{"compound": "Si diffusion along the Σ3 (112)[1-10] symmetric tilt grain boundary in fcc Ir", "method": "PBEsol", "remark": "the same calculation in r2SCAN missed its lab check", "energy of the segregated solute minus that at its most stable site in bulk Ir [eV]": -0.50}
{"compound": "bare Cu(111)", "system": "C atom (in CH3; bonded to 3 H, and to 3 Cu of the surface; one of 2 alike) of the adsorbed product of the step AlMe* → Al* + Me* (earlier: AlMe3 monomer dissociates at its bond to Me, then the fragment gives Me to the face), coverage 1.14 per nm²", "method": "r2SCAN on r2SCAN+rVV10 geometries", "remark": "the product may have lower forms", "ground-state q_Bader(C) [e]": -0.45, "Bader charge on core-ionised C, counting the hole's positive charge [e]": -1.20, "Bader electrons gained by the adsorbate upon core-hole creation (overestimates the charge transfer)": 0.68}
{"compound": "NbN (niobium nitride)", "space_group": "No. 187", "system": "Cl_i diffusion, parallel to [001], the direction of highest diffusivity, in 1 bar HCl + 1 bar H2, treated as a dilute solid solution with no compound phases, at equilibrium Cl replaces one N and pushes it off its site", "method": "r2SCAN + harmonic transition-state theory", "remark": "not checked against measurements; the small cell strains the interstitial, raising its energy; the small cell strains the saddle, raising its energy; a lower path may have been missed; reaching this path from the most stable site may cost more", "common logarithm of the permeability coefficient in atoms per metre per second at 100 °C": -154.3, "common logarithm of the permeability coefficient in atoms per metre per second at 400 °C": -77.8, "common logarithm of the permeability coefficient in atoms per metre per second at 800 °C": -42.3}
{"compound": "monoclinic HfO2", "space_group": "P21/c", "system": "Lu on Hf's site next to W on Hf's site, charge 0, spin 1/2, about C1 symmetry, nucleus: O with 1 W at 1.96 Å, 1 Hf at 2.04 Å and 1 Lu at 2.17 Å, 1.96 Å from the atom with the most spin", "method": "HSE06", "principal component of A(¹⁷O) with the smallest absolute value [MHz]": 5.46, "¹⁷O A-tensor eigenvalue of intermediate magnitude [MHz]": 6.45, "oxygen-17 hyperfine interaction tensor eigenvalue farthest from zero [MHz]": -7.15, "core spin-polarisation contribution to A_iso(¹⁷O) [MHz]": 1.22}
{"compound": "3C-gallium phosphide", "system": "Zn–Zn defect pair (Zn_Ga–Zn_Ga), charge -1, spin 1/2, about C2v symmetry, nucleus: P with 4 Ga at 2.36 to 2.38 Å, 7.7 Å from the atom with the most spin, mean of 2 alike", "method": "HSE06", "remark": "probably depends on the cell's size", "spin density integrated over the atom's Voronoi cell [electrons]": 0.026, "PAW-sphere s spin population of the atom [electrons]": 0.001, "site-projected net spin of p character (PAW sphere) [electrons]": 0.017}
{"compound": "wurtzite aluminum nitride", "system": "Ti–H defect pair (Ti_Al–H_i), spin-polarized, total moment 0 μB at charge state +2 and 1 μB at charge state +1, not the lowest-energy structure but a metastable one at charge state +1", "method": "HSE06", "remark": "one charge is never the lowest (negative U); the pair isn't bound at some charges; such barriers missed their lab check, and real ones can be far lower", "Marcus activation energy for electron capture by the defect in charge state +2 [eV]": 0.81, "classical activation energy for hole capture at charge +1, from the CC diagram [eV]": 1.54, "ΔEb for h⁺ capture (Marcus), initial charge state +1 [eV]": 1.37}
{"compound": "porous methylated silica glass (SiCOH) containing two CH3 groups per three Si (modeled by Si27C18O45H54)", "system": "reaction Si-CH3 + CH3OH → Si-OCH3 + CH4 of one molecule with one Si-CH3 bond, a single typical 1.83 Å bond between the attacked Si (bound to 3 O, 1 C) and the leaving C (bound to 3 H, 1 Si, angles to the bond 110°, 110°, 112°)", "method": "PBE0-D3(BJ) on r2SCAN+rVV10 geometries", "remark": "the same calculation in r2SCAN+rVV10 missed its lab check on reaction energies; the glass is a bond-switching model", "reaction energy E_rxn (w.r.t. the isolated molecule and bare glass, by-product outgassed, negative if downhill) [eV]": -1.11}
{"compound": "hydrogenated amorphous SiC with 42 atomic percent hydrogen (simulated as Si40C44H60)", "system": "reaction Si-Si + H2S → Si-SH + H-Si of one molecule with one Si-Si bond, cleaving one typical 2.47 Å bond, attacked Si center with 3 C and 1 Si ligands, leaving Si with 3 C and 1 Si, angles to the bond at the leaving atom 101°, 110° and 119°", "method": "transition-state theory on r2SCAN+rVV10", "remark": "not checked against measurements; the glass is a bond-switching model; no tunnelling or back reaction", "log10 of the attempt frequency in s⁻¹ at 25 °C, including the zero-point energy factor": 14.4, "common logarithm of the rate constant in s⁻¹ at T = 400 °C, given a molecule neighboring the bond": 9.4, "decadic logarithm of the rate in s⁻¹, normalised per bond, with the dissolved molecules in equilibrium with 1 bar of gas at 400 °C": -15.7, "log10 of the attempt frequency in s⁻¹ at 400 °C, including the zero-point energy factor": 13.7, "common logarithm of the rate constant in s⁻¹ at T = 900 °C, given a molecule neighboring the bond": 11.0, "decadic logarithm of the rate in s⁻¹, normalised per bond, with the dissolved molecules in equilibrium with 1 bar of gas at 900 °C": -6.9}
{"compound": "wurtzite GaN", "space_group": "P63mc", "system": "Cd on Ga's site next to Cd on Ga's site, charge +1, spin 3/2, about C1 symmetry, nucleus: Cd with 4 N at 2.12 to 2.23 Å, part of the defect, 2.17 Å from the atom with the most spin", "method": "PBEsol on HSE06 geometries", "spin density integrated over the atom's Voronoi cell [electrons]": 0.065}
{"compound": "bare Ag(111) substrate", "system": "ordered monolayer of the alcohol C8H18O (R-OH → RO* + ½ H2, R = octyl), 3.97 molecules per square nanometre, with 2 in the computational cell", "method": "rev-vdW-DF2", "remark": "this kind of calculation missed its lab check; such changes were mostly too negative", "ΔΦ [eV]": -0.79}
{"compound": "Ti(CH3) on the Si/Ti-terminated C54 TiSi2(131) surface (a < b < c setting)", "method": "optB88-vdW//rev-vdW-DF2", "remark": "the same calculation in rev-vdW-DF2 missed its lab check", "formation energy with Ti(s), CH4(g) and H2(g) as reference states [eV]": -0.06}
{"compound": "antiparallel bilayer of boron phosphide in Ab Cb stacking", "system": "stacking sequence read from the bottom up, capital letters denote anions", "method": "HSE06 on r2SCAN+rVV10 geometries", "remark": "not checked against measurements", "VBM relative to the vacuum level above (at 0.97 of the way from Γ to K) [eV]": -5.459, "layer-projected weight of the valence band maximum (VBM) on layer 1 from the bottom [%]": 50, "layer-projected weight of the valence band maximum (VBM) on layer 2 from the bottom [%]": 50, "K-point conduction-band minimum (CBM) measured from the upper-surface vacuum level [eV]": -4.618, "proportion of the conduction-band-edge state localised in layer 1 from the bottom [%]": 50, "proportion of the conduction-band-edge state localised in layer 2 from the bottom [%]": 50}